Simulation summary

In3AlSb2As2 [Pmm2]; LAK (remark: doubtful: it includes the strain energy of another functional's geometry); energy of mixing ΔE_mix (reference states: In3AlSb4 and In3AlAs4, both in space group Pmm2) 34.90 meV per atom